Computed values

DFT (r2SCAN) run on InF3 (indium fluoride) (space group Cmcm, No. 63) finished: energy of formation = -2.79 eV per atom [expt.: InF3 (R-3c): formation enthalpy -1189.9 kJ/mol (298 K)]
r2SCAN+rVV10 run on BiLiSe2 (space group P-3m1, No. 164) finished: share of the positive part of the expansion at 300 K that modes with a negative Grüneisen parameter cancel, by r2SCAN = 0.00 %, product of Young's modulus and the square of r2SCAN's mean linear expansion at 300 K with dispersion forces = 49.9 J/(m³ K²)
hybrid DFT (HSE06) run on IrPTe (space group R3, No. 146) finished: net moment = 0.00 μB per atom
r2SCAN+rVV10 run on CaGe5P6Se18 (space group Pc, No. 7), gap: HSE06, wavelength: 589, thickness: 500 finished: computed Kane energy of the transition across the least direct gap = 0.04 eV
DFT (r2SCAN) run on V2Nb3Al10Li5N20 (space group P21, No. 4) finished: energy of formation = -1.32 eV per atom
r2SCAN+rVV10 run on NOF3 (trifluoramine oxide) (space group Pnma, No. 62), (210)-oriented surface finished: surface energy = 0.07 J/m²
DFT (r2SCAN) run on In11S16 (space group R-3m, No. 166) finished: volume = 23.9 Å³ per atom
hybrid DFT (HSE06) run on zinc-blende ZnSe finished: computed least direct gap = 2.33 eV, density = 5.17 g/cm³, energy above competing phases = -540 meV/atom [expt.: band gap 2.58 eV (298 K), density 5.27 g/cm³ (zincblende)]
r2SCAN+U run on Fe3Ge2O8 (space group C2/m, No. 12) finished: bulk modulus = 89 GPa
HSE06 without spin-orbit coupling, at 300 K run on CuTeBr (space group P4122, No. 91), carriers: electrons finished: density-of-states mass of the electrons in HSE06 without spin-orbit coupling = 1.52 mₑ
DFT (r2SCAN) run on K3Li2AlGe2S8 (space group P1) finished: bulk modulus = 12 GPa
DFT (r2SCAN) run on Be2Zr5ScB10 (space group P2/m, No. 10) finished: bulk modulus = 212 GPa
r2SCAN with the coupling to phonons run on Ni5LaGe2 (space group Immm, No. 71) finished: Sommerfeld coefficient γ in r2SCAN, with any correction for spin-orbit coupling = 14.06 mJ/(mol K²)
hybrid DFT (HSE06) run on Rb2WO6Te (space group P213, No. 198) finished: computed least direct gap = 4.94 eV, computed band gap with spin-orbit coupling = 4.52 eV, density = 5.68 g/cm³, energy above competing phases = 60 meV/atom
DFT (r2SCAN) run on Hf2TlC (space group P63/mmc) finished: shear modulus = 93 GPa, Young's modulus = 228 GPa
DFT (r2SCAN) run on Bi2RbCs (space group P21/c, No. 14) finished: density = 5.44 g/cm³, energy above competing phases = -1 meV/atom, cohesive energy = 2.01 eV/atom
Boltzmann equation in r2SCAN+U run on ZnCuO2 (space group P42/mmc, No. 131), temperature: 300 (remark: without scattering by spins) finished: mean lattice thermal conductivity in r2SCAN+U at 300 K = 28.7 W/(m K), lattice thermal conductivity in its worst direction at 300 K by the Boltzmann equation in r2SCAN+U = 12.97 W/(m K), ratio of the best direction's lattice thermal conductivity to the worst's at 300 K by the Boltzmann equation in r2SCAN+U = 2.82
DFT (r2SCAN) run on CoCrO3 (space group R3c) finished: bulk modulus = 253 GPa
r2SCAN, for the best-conducting or the mean polarisation run on Sc6HfZr6TaN16 (space group R-3m) (remark: above a zero of ε1 at 1.52 eV that is too damped to count) finished: energy of the lowest plasmon for the best-conducting or the mean polarisation = 14.15 eV
DFT (r2SCAN) run on VCsSe2 (space group C2/c, No. 15) (remark: the magnetic order is undecided) finished: net moment = 0.50 μB per atom
r2SCAN+rVV10 run on HgCu2SiTe4 (space group Pmn21, No. 31) finished: energy of formation = -0.12 eV per atom
DFT (r2SCAN) run on Mo4TaTiSc4C10 (space group P2/m, No. 10) finished: shear modulus = 125 GPa, Young's modulus = 324 GPa
r2SCAN+U run on CuO (space group P42/m), temperature: 300, grain: 50 (remark: without scattering by spins) finished: lattice thermal conductivity in its best direction at 300 K by the Boltzmann equation in r2SCAN+U = 25.02 W/(m K), mean lattice thermal conductivity with one isotope of each element at 300 K by the Boltzmann equation in r2SCAN+U = 25.08 W/(m K), lattice thermal conductivity along a at 300 K by the Boltzmann equation in r2SCAN+U = 25.02 W/(m K), lattice thermal conductivity along b at 300 K by the Boltzmann equation in r2SCAN+U = 25.02 W/(m K), lattice thermal conductivity along c at 300 K by the Boltzmann equation in r2SCAN+U = 23.38 W/(m K) [expt.: CuO (C2/c): thermal conductivity 13.5 W/(m K) (298 K), thermal conductivity 17.7 W/(m K) (ceramic, 310.9 K)]
DFT (r2SCAN) run on Al4As2S3 (space group Pca21, No. 29) finished: energy of formation = -0.95 eV per atom
DFT (r2SCAN) run on ScAsS (space group Pnma, No. 62), (102)-oriented surface finished: surface energy = 0.76 J/m²
anisotropic Eliashberg theory in r2SCAN run on Pd3B2 (space group R-3c, No. 167), spin-orbit: if heavy finished: superconducting temperature by anisotropic Eliashberg theory in r2SCAN, with any correction for spin-orbit coupling = 0.0 K
Boltzmann equation in r2SCAN, with Sc's mass set to 88.9 run on ScGaO3 (space group P63cm), temperature: 300, mass of: Sc, mass: 88.9 finished: share of the lattice thermal conductivity that is tunnelling between modes at 300 K by the Boltzmann equation in r2SCAN, with one element's mass changed = 6.31 %, share of the heat-carrying phonons' scattering that is by four-phonon collisions at 300 K by the Boltzmann equation in r2SCAN, with one element's mass changed = 3.4 %, free path beyond which half of the heat is carried at 300 K by the Boltzmann equation in r2SCAN, with one element's mass changed = 73.4 nm, lattice thermal conductivity along a at 300 K by the Boltzmann equation in r2SCAN, with one element's mass changed = 11.08 W/(m K), lattice thermal conductivity along b at 300 K by the Boltzmann equation in r2SCAN, with one element's mass changed = 11.08 W/(m K), lattice thermal conductivity along c at 300 K by the Boltzmann equation in r2SCAN, with one element's mass changed = 12.44 W/(m K)
DFT (r2SCAN) run on Co2Fe19Ta19Zr2Sr8Sb21S8 (space group P3m1, No. 156) finished: energy of formation = -0.67 eV per atom
hybrid DFT (HSE06) run on SnPt2O6 (space group Pm, No. 6) finished: volume = 12.7 Å³ per atom
r2SCAN+rVV10 run on Y2Ca2LiAsS4 (space group C2/m, No. 12) finished: bulk modulus = 61 GPa
hybrid DFT (HSE06) run on Zn3N2 (zinc nitride) (space group R-3c, No. 167) finished: volume = 11.3 Å³ per atom
r2SCAN+rVV10 run on InZnSbTe (space group R3m, No. 160) finished: density = 5.64 g/cm³, energy above competing phases = 43 meV/atom, cohesive energy = 2.73 eV/atom